Within optB86b-vdW, a bilayer of WSiGeN4 (N-Ge-N-W-N-Si-N from the bottom) on WSi2N4 in AbBcBbA CaAbAaC stacking (sites lettered from the bottom, anions in capitals, strained to a common lattice) (remark: not checked against measurements) is found to have a relative energy with respect to AbBcBbA BcCaCcB stacking of 4.89 meV per unit cell, a perpendicular distance between facing atomic planes of neighbouring layers of 2.951 Å, a ΔV (top vacuum − bottom vacuum) of 448.3 mV, an in-plane rigid-layer mode frequency of 13.9 cm^-1 and a rigid-layer breathing mode frequency of 26.5 cm^-1.